{"formula": "amorphous InGaZnO4", "case": "In atom (neighbours O at 2.05, 2.11, 2.15, 2.15 and 2.26 Å; nearest metal Zn at 3.02 Å; 3.24 Å from the defect) at interstitial H (charge 0; as H on metal; nearest metals Zn at 1.7 Å, Zn at 1.8 Å, In at 2.4 Å, Zn at 2.5 Å and In at 3.2 Å)", "xc": "HSE06 on r2SCAN geometries", "remark": "a learned potential made the glass; this method's Ga and In couplings were 30 to 70% too small in two measured radicals; the isotropic part lacks core polarization; this form is never the stable one in HSE06", "a_iso(¹¹⁵In) [MHz]": -36.7, "principal hyperfine parameter Aii of ¹¹⁵In (smallest in magnitude) [MHz]": -35.4, "principal value of A(¹¹⁵In) with the second-largest magnitude [MHz]": -36.0, "¹¹⁵In hyperfine coupling tensor principal component (largest in magnitude) [MHz]": -38.6}